Formula & Case & Method & Remark & Net p spin on the atom (in its PAW sphere) [electrons] \\
\hline
m-HfO₂ & point defect Sc(Hf), charge +1, spin 1, about C1 symmetry, nucleus: O with 3 Hf at 2.04 to 2.21 Å, 2.64 Å from the atom with the most spin & HSE06 & a lower, rearranged state exists & 0.071 \\
α-quartz SiO₂ & (C(Si)–Naᵢ) defect complex, charge 0, spin 1/2, about C1 symmetry, nucleus: O with 1 C at 1.37 Å, 1 Si at 1.65 Å and 1 Na at 2.77 Å, 1.37 Å from the atom with the most spin & HSE06 & - & 0.059 \\